First-principles data

[r2SCAN with HSE06's shift] melt-quenched amorphous HfZrLuTiOx (Hf:Zr:Lu:Ti = 51:29:12:8) (remark: a learned potential made the glass): calculated Eg (Tauc) = 4.55 eV, index of refraction (n) for 633 nm light = 2.124
[r2SCAN with HSE06's shift] melt-quenched amorphous Zn-In-Sn-O (cation ratio Zn:In:Sn = 63:26:11) (remark: a learned potential made the glass): index of refraction (n) for 633 nm light = 2.135
[DFT-r2SCAN] melt-quenched amorphous silicon boron oxide (B/(Si+B) = 0.11) (remark: a learned potential made the glass): static dielectric constant ε0 = 3.63
[DFT-r2SCAN] melt-quenched amorphous ZnInHfMgOx (Zn:In:Hf:Mg = 55:29:8:8) (remark: a learned potential made the glass): static dielectric constant ε0 = 14.9
[r2SCAN with HSE06's shift] melt-quenched amorphous Ge–Te–Se (9 at.% Ge, 21 at.% Te and 70 at.% Se) (remark: a learned potential made the glass): index of refraction (n) for 1550 nm light = 3.058
[r2SCAN+rVV10] melt-quenched amorphous SiAlCaOx (Si:Al:Ca = 55:28:17) (remark: a learned potential made the glass): density = 2.609 g/cm³, Young's modulus of elasticity = 75.9 GPa, cation coordination number (mean) = 4.41, mean bond length ⟨d⟩ = 1.853 Å, formation energy per atom = -3.11 eV atom⁻¹
[r2SCAN+rVV10] amorphous Al53B28Na14Sr5 oxide (remark: a learned potential made the glass): density = 2.680 g/cm³, Young's modulus of elasticity = 77.4 GPa, cation coordination number (mean) = 4.25, mean bond length ⟨d⟩ = 1.891 Å, formation energy per atom = -2.93 eV atom⁻¹
[r2SCAN with HSE06's shift] amorphous In6Ge5Se89 (remark: a learned potential made the glass; this method failed a lab check: Tauc gap, between like materials): calculated Eg (Tauc) = 1.39 eV
[r2SCAN with HSE06's shift] melt-quenched amorphous As–Sb–Se (17 at.% As, 53 at.% Sb and 30 at.% Se) (remark: a learned potential made the glass): index of refraction (n) for 1550 nm light = 4.902
[r2SCAN+rVV10] melt-quenched amorphous Ga–Ge–Se (11 at.% Ga, 31 at.% Ge and 58 at.% Se) (remark: a learned potential made the glass): density = 4.629 g/cm³, Young's modulus of elasticity = 27.2 GPa, mean coordination number (MCN) = 2.93, mean bond length ⟨d⟩ = 2.451 Å, formation energy per atom = -0.286 eV atom⁻¹
[DFT-r2SCAN] melt-quenched amorphous TaLaAlOx (Ta:La:Al = 72:16:12) (remark: a learned potential made the glass): static dielectric constant ε0 = 18.9
[r2SCAN+rVV10] melt-quenched amorphous TiSiTaOx (Ti:Si:Ta = 51:35:14) (remark: a learned potential made the glass): density = 3.733 g/cm³, Young's modulus of elasticity = 78.7 GPa, cation coordination number (mean) = 4.77, mean bond length ⟨d⟩ = 1.816 Å, formation energy per atom = -3.12 eV atom⁻¹
[DFT-r2SCAN] melt-quenched amorphous Ge–Te–S (31 at.% Ge, 15 at.% Te and 54 at.% S) (remark: a learned potential made the glass): static dielectric constant ε0 = 7.92
[r2SCAN with HSE06's shift] melt-quenched amorphous Ge–Te–Se (15 at.% Ge, 19 at.% Te and 66 at.% Se) (remark: a learned potential made the glass): index of refraction (n) for 1550 nm light = 2.900
[r2SCAN+D3] melt-quenched amorphous Ge–S (18 at.% Ge and 82 at.% S) (remark: a learned potential made the glass): calculated electronic band gap ignoring tail states = 2.45 eV
[r2SCAN with HSE06's shift] melt-quenched amorphous Si-B-O-N (cation ratio Si:B = 57:43, N/(N+O) = 0.34) (remark: a learned potential made the glass): calculated Eg (Tauc) = 5.18 eV, index of refraction (n) for 633 nm light = 1.641